Simulation summary

- B4AsP3 (P-43m, no. 215): WC hole mass (harmonic mean over directions) 0.274 m_e, energy of mixing from BP and BAs in the F-43m structure 10.90 meV/atom
- ordered MoSe0.5Te1.5 (P2/m, no. 10): WC hole mass (harmonic mean over directions) 1.942 m_e
- chalcopyrite CdSiAs2 (I-42d, no. 122): r2SCAN hole mass (harmonic mean over directions) 0.160 m_e
- GaAl3As3Bi (R3m, no. 160): r2SCAN hole mass (harmonic mean over directions) 0.159 m_e, shear modulus (Hill average) 39.08 GPa, Young's modulus (Hill average) 97.68 GPa, elastic constant C11 123.3 GPa, elastic constant C12 38.91 GPa, elastic constant C13 32.34 GPa
- LuBiO4 (C2/c): r2SCAN hole mass (harmonic mean over directions) 2.968 m_e
- Li2AgAsSe2S2 (Fmm2): vdW-DF-C09 hole mass (harmonic mean over directions) 1.126 m_e, energy of mixing from Li2AgAsS4 and Li2AgAsSe4 in the I-42m structure 1.557 meV/atom
- C3NH5Br (P-1, no. 2): r2SCAN+D3(BJ) (remark: doubtful) hole mass (harmonic mean over directions) 2.661 m_e
- SrCaZnP2 (Cmc2_1, no. 36): SCAN+rVV10 hole mass (harmonic mean over directions) 0.375 m_e
- AgIBr2 (C2/m, no. 12): LDA (VWN) (remark: doubtful: the gap is so narrow that the bands may be inverted) hole mass (harmonic mean over directions) 1.227 m_e
- MgCdZn3Te5 (R3m): r2SCAN hole mass (harmonic mean over directions) 0.323 m_e
- ordered Cd0.75Mg0.25S (Cm, no. 8): r2SCAN hole mass (harmonic mean over directions) 0.459 m_e
- BeZnCuGaSe4 (I-4, no. 82): PBEsol hole mass (harmonic mean over directions) 0.287 m_e, shear modulus (Hill average) 34.19 GPa, Young's modulus (Hill average) 88.58 GPa, highest zone-centre vibration of the computed cell 480.6 cm⁻¹, energy of mixing from Be2CuGaSe4 and Zn2CuGaSe4 in the I-42m structure -2.941 meV/atom, Poisson's ratio (Hill average) 0.295
- NaLi2Ba3SbBi2 (Amm2, no. 38): WC hole mass (harmonic mean over directions) 0.159 m_e, energy of mixing from Na3Ba3SbBi2 and Li3Ba3SbBi2 in the P-62m structure -1.014 meV/atom
- GeI2 (P6_3mc, no. 186), atomically thin sheet, number of layers: 4: rev-vdW-DF2 hole mass (harmonic mean over directions) 1.494 m_e
- LiSrP (Pnma, no. 62): mTASK hole mass (harmonic mean over directions) 0.539 m_e
- Te2Se (R3m), sheet, 1 layer: r2SCAN+D3(BJ) hole mass (harmonic mean over directions) 0.619 m_e